Simulation summary

Compound  Space group  Functional  Remark  Result
monoclinic NiPtCm<sub>2</sub>O<sub>6</sub>  P2<sub>1</sub>/c  r2SCAN+U  -  nearest neighbours (Pt–O) 2.02 Å; nearest neighbours (Ni–O) 2.04 Å; nearest neighbours (Cm–O) 2.31 Å
tetragonal Pd<sub>4</sub>Zn<sub>2</sub>GaSn  P4/mmm  DFT (r2SCAN)  -  wavelength (dip in reflectance) 520 nm; reflectance (dip in reflectance) 32 %
tetragonal TiPd<sub>6</sub>Au  P4/mmm  DFT (r2SCAN)  -  permittivity at 633 nm (ε1) -9.8; permittivity at 633 nm (ε2) 43
triclinic C<sub>15</sub>H<sub>8</sub>OCl<sub>4</sub>  P1  r2SCAN+rVV10  -  calculated least direct gap 2.44 eV
hexagonal Zr<sub>2</sub>Fe<sub>3</sub>Si  P6<sub>3</sub>/mmc  DFT (r2SCAN)  -  volume 14.6 Å³/atom
rhombohedral Ag<sub>6</sub>Ga  R-3  DFT (r2SCAN)  -  colour CIELAB (L*) 94; colour CIELAB (a*) -2; colour CIELAB (b*) 13; colour CIELAB (C*) 13
triclinic La<sub>4</sub>NiCo<sub>3</sub>O<sub>12</sub>  P-1  r2SCAN+U shifted to the HSE06 gap  -  calculated onset above band gap 0.39 eV; onset of direct absorption at 10 per μm 2.20 eV; direct absorption at 589 nm 4.8 per μm; efficiency of an ideal solar cell 0.5 μm thick by direct absorption 17.1 %
hexagonal Ti<sub>4</sub>GeSiC<sub>2</sub>  P-6m2  DFT (r2SCAN)  -  colour CIELAB (L*) 75; colour CIELAB (a*) 0.00; colour CIELAB (b*) 1; colour CIELAB (C*) 1
hexagonal YRh<sub>6</sub>Sb<sub>4</sub>  P-6m2  DFT (r2SCAN)  -  resistivity times mean free path along worst axis 30.5 ×10⁻¹⁶ Ω m²
Ag3Bi3InS8  R-3m  DFT (r2SCAN)  -  formation energy -0.36 eV/atom
orthorhombic Ta<sub>6</sub>W<sub>5</sub>Ir  Immm  DFT (r2SCAN)  -  states at the Fermi level per eV per atom of its element (Ta 5d) 0.26; states at the Fermi level per eV per atom of its element (W 5d) 0.46; states at the Fermi level per eV per atom of its element (Ir 5d) 0.25
cubic barium neodymium niobate (Ba<sub>2</sub>NdNbO<sub>6</sub>)  Fm-3m  hybrid DFT (HSE06)  4f levels left out  calculated least direct gap 4.45 eV
SrCaTe4  P4/nbm  r2SCAN+rVV10  -  energy above hull 30 meV/atom; cohesive energy 3.65 eV/atom; density 5.41 g/cm³; formation energy with spin-orbit coupling -1.284 eV/atom
ScPd2Ag  P4/mmm  DFT (r2SCAN)  -  mean Bader charge (Sc) 1.66 e; mean Bader charge (Pd) -0.68 e; mean Bader charge (Ag) -0.30 e
cubic Sr<sub>3</sub>Ni<sub>4</sub>Sb<sub>4</sub>  I-43m  DFT (r2SCAN)  -  mean Bader basin volume (Sr) 19.7 Å³; mean Bader basin volume (Ni) 15.5 Å³; mean Bader basin volume (Sb) 32.2 Å³
cubic Fr<sub>2</sub>NaEuBr<sub>6</sub>  Fm-3m  r2SCAN+rVV10  -  electron density of states mass 6.5 m_e; effective density of conduction states at 300 K 4.2e+20 per cm³; distance to the next conduction band of its spin 4.16 eV; hole mass 3.0 m_e; hole density of states mass 7.8 m_e; effective density of valence states at 300 K 5.5e+20 per cm³
tetragonal FeNi<sub>5</sub>Pt<sub>2</sub>  I4/mmm  DFT (r2SCAN)  -  formation energy -0.10 eV/atom
rhombohedral TlCu<sub>3</sub>Te<sub>3</sub>  R-3  r2SCAN+rVV10  -  unscreened plasma energy of free electrons 2.79 eV; least unscreened plasma energy over polarisations 1.80 eV; lowest plasmon 13.17 eV; sunlight absorbed by an opaque piece 56 %; daylight through a 10 nm film 68 %; width of hyperbolic range 0.00 eV
LaSc3Te6  P21/m  r2SCAN+rVV10  -  elastic constant (C46) -2.5 GPa
orthorhombic SnTe<sub>2</sub>Se  Cmcm  r2SCAN+rVV10  -  colour CIELAB (L*) 78; colour CIELAB (a*) -1; colour CIELAB (b*) -4; colour CIELAB (C*) 4
CuGe2SiAs4  Fmm2  DFT (r2SCAN)  -  resistivity times mean free path along worst axis 65.8 ×10⁻¹⁶ Ω m²
NbNi14Zn  P4/mmm  DFT (r2SCAN)  -  nearest neighbours (Ni–Ni) 2.45 Å; nearest neighbours (Nb–Ni) 2.50 Å; nearest neighbours (Ni–Zn) 2.50 Å
beta-silver metavanadate  C2/m  DFT (r2SCAN)  -  calculated least direct gap 2.21 eV
monoclinic Na<sub>2</sub>Mn(SO<sub>4</sub>)<sub>2</sub>·2H<sub>2</sub>O  P2<sub>1</sub>/c  hybrid DFT (HSE06)  -  sizes of the largest moments within atomic spheres (Mn) 4.28 μB